1. Sr2Pt3ZnAl4 intermetallic [P-4m2, No. 115]: r2SCAN heat of formation -0.88 eV per atom
2. AgZn2GaO4 (silver zinc gallium oxide) [I-42m, No. 121]: r2SCAN shifted to the HSE06 gap theoretical offset of the absorption onset above the band gap 0.32 eV, photon energy at which the direct absorption coefficient reaches 10 μm⁻¹ 3.56 eV, α_dir(589 nm) 4.2 per μm, ideal solar cell efficiency for a 0.5 μm thick absorber with direct absorption only 18.8 %
3. Mg8PdIn2 [Immm]: r2SCAN hyperbolic spectral bandwidth Δ(ħω) 0.00 eV, average interband dielectric loss factor ε″ over the 800–2500 nm band 37
4. Ce2ZrS5 [Pnma]: r2SCAN shifted to the HSE06 gap theoretical offset of the absorption onset above the band gap 0.01 eV, photon energy at which the direct absorption coefficient reaches 10 μm⁻¹ 3.40 eV, α_dir(589 nm) 2.6 per μm, ideal solar cell efficiency for a 0.5 μm thick absorber with direct absorption only 25.4 %
5. 2H-niobium disulphide: r2SCAN+rVV10 Drude plasma frequency 4.17 eV, Fermi-surface rms average of vF 4.64 ×10⁵ m/s, product of resistivity and mean free path 14.1 ×10⁻¹⁶ Ω m², smallest principal plasma frequency 1.81 eV, largest principal value of ωp 4.95 eV, best-axis ρλ 10.2 ×10⁻¹⁶ Ω m²
6. Rh2SbTe2 [P63/mmc, No. 194]: r2SCAN+rVV10 Te 5s PDOS per atom integrated over occupied states 1.8, occupied Te 5s band center relative to the Fermi level -11.69 eV, Te 5p PDOS per atom integrated over occupied states 4.0, occupied Te 5p band center relative to the Fermi level -3.45 eV
7. CsYbS2 (cesium ytterbium sulfide) [R-3m, No. 166]: r2SCAN+rVV10 bare conduction-electron plasma energy Ep 0.56 eV, energy of the lowest plasmon mode 13.60 eV, opaque-surface solar absorptance α_sol 84 %, visible light transmittance of a 10 nm film 90 %, average interband dielectric loss factor ε″ over the 800–2500 nm band 2.5
8. tellurium (Te) [Cmmm, No. 65]: r2SCAN+rVV10 heat of formation 0.12 eV per atom [observed: Te (amorphous): formation enthalpy = 2.7 kcal/mol (298 K)]
9. RuPO4 [Cmcm]: HSE06 largest magnitude of the magnetisation integrated over one Ru-centred atomic sphere 0.64 μ_B
10. C12H17NO2S4 [P-1]: r2SCAN+rVV10 electron effective mass at 20° from [101] 2.4 m_0, electron effective mass at 13° from [1−1−1] 4.7 m_0, electron effective mass at 20° from [110] 12 m_0
11. SrCaNi4 intermetallic [F-43m, No. 216]: r2SCAN shear modulus of elasticity 37.3 GPa, Young's modulus E 98.5 GPa, Poisson ratio (ν) 0.32, calculated density 6.35 g/cm3, bulk modulus of elasticity 90.7 GPa, elastic anisotropy (universal index) 0.13
12. SrIn2P2 (strontium indium phosphide) [P63/mmc, No. 194]: r2SCAN+rVV10 bulk modulus B0 59 GPa